DFT results

When the reaction O-H* + MoOF4 → O-MoOF3* + HF at a full inhibitor layer of (dimethylamino)trimethylsilane (bound by SiMe3(NMe2) + H* → SiC3H9* + C2H7N; 2.8 per nm²) on amorphous SiO2 with 4.1 OH per nm² (1.45 nm² cell, gas at 10 Pa) is calculated with transition-state theory on HSE06-D3(BJ)//r2SCAN+rVV10 (remark: not checked against measurements; an unconfirmed saddle; one patch of a glass that a learned potential made; the slab has a lower form; with estimated vibrations), the log10 of the first-order rate constant for reaction of the adsorbed species, in s⁻¹, at 400 °C is -1.3.
When the reaction MoOF4 → MoF4* + O* at a full inhibitor layer of acetylacetone (enol) (bound by Hacac → C5H7O2* + ½ H2; 2.7 per nm²) on bare (110) face of tungsten (in-plane cell area 1.48 nm², pressure of the gas 10 Pa) is calculated with transition-state theory on optB88-vdW//r2SCAN+rVV10 (remark: not checked against measurements; from a constrained structure, not a true saddle; the adsorbed precursor is ionized, so this holds only at about one per cell; with estimated vibrations), the log10 of the first-order rate constant for reaction of the adsorbed species, in s⁻¹, at 400 °C is -2.4.
When the reaction N-H* + HfCl4 → N-HfCl3* + HCl at a full inhibitor layer of butyltrihydroxysilane (bound by Si(nBu)(OH)3 + NH2* → SiC4H11O3* + NH3; 3.4 per nm²), less one molecule per cell, on a-Si3N4 slab terminated by NH2 (4.3 nm⁻²) and NH (4.3 nm⁻²) (in-plane cell area 1.16 nm², pressure of the gas 10 Pa) is calculated with transition-state theory on optB88-vdW//r2SCAN+rVV10 (remark: not checked against measurements; an unconfirmed saddle; its edge-sharing tetrahedra may be unusually reactive; one patch of a glass that a learned potential made; the reference layer relaxed to a lower form; the slab has a lower form; with estimated vibrations), the log10 of the first-order rate constant for reaction of the adsorbed species, in s⁻¹, at 250 °C is -3.3.
We ran transition-state theory on HSE06-D3(BJ)//r2SCAN+rVV10 on the reaction O-[C4H12NSi]* + HfCp2Cl2 → O-Hf(C5H5)2Cl* + [C4H12NSi]Cl (HfCp2Cl2 = dichlorobis(cyclopentadienyl)hafnium) at a full inhibitor layer of bis(dimethylamino)dimethylsilane (bound by SiMe2(NMe2)2 + H* → SiC4H12N* + C2H7N; 1.7 per nm²) on amorphous HfO2 surface bearing 6.7 OH groups per nm² (in-plane cell area 1.19 nm², pressure of the gas 10 Pa) (remark: not checked against measurements; from a constrained structure, not a true saddle; one patch of a glass that a learned potential made; with estimated vibrations) and found that its log10 of the first-order rate constant for reaction of the adsorbed species, in s⁻¹, at 250 °C is -24.4.
We ran transition-state theory on rev-vdW-DF2//r2SCAN+rVV10 on the reaction Mo(CO)6 → Mo(CO)5* + CO at a full inhibitor layer of hexanethiol (bound by HexSH + OH* → C6H13S* + H2O; 4.5 per nm²), less one molecule per cell, on amorphous Al2O3 surface bearing 7.2 OH groups per nm² (in-plane cell area 1.11 nm², pressure of the gas 10 Pa) (remark: not checked against measurements; from a constrained structure, not a true saddle; one patch of a glass that a learned potential made; the slab has a lower form; with estimated vibrations) and found that its log10 of the first-order rate constant for reaction of the adsorbed species, in s⁻¹, at 250 °C is -15.0.
We ran transition-state theory on rev-vdW-DF2//r2SCAN+rVV10 on the reaction Ta(NMe2)5 → C10H29N5Ta* + H* (by C-H scission; Ta(NMe2)5 = pentakis(dimethylamido)tantalum) at a full inhibitor layer of acetylacetone (enol) (bound by Hacac → C5H7O2* + ½ H2; 2.5 per nm²) on bare (0001) face of ruthenium (in-plane cell area 1.57 nm², pressure of the gas 10 Pa) (remark: not checked against measurements; with estimated vibrations) and found that its log10 of the first-order rate constant for reaction of the adsorbed species, in s⁻¹, at 250 °C is -0.6.
When the reaction [C5H4N]* + RuCp2 → C5H5* + [C5H4N]Ru(C5H5)* (RuCp2 = bis(cyclopentadienyl)ruthenium) at a full inhibitor layer of pyridine (bound by pyridine → C5H4N* + ½ H2; 4.5 per nm²) on bare TiN(100) slab (in-plane cell area 1.78 nm², pressure of the gas 10 Pa) is calculated with transition-state theory on rev-vdW-DF2//r2SCAN+rVV10 (remark: not checked against measurements; from a constrained structure, not a true saddle; with estimated vibrations), the log10 of the first-order rate constant for reaction of the adsorbed species, in s⁻¹, at 250 °C is -46.2.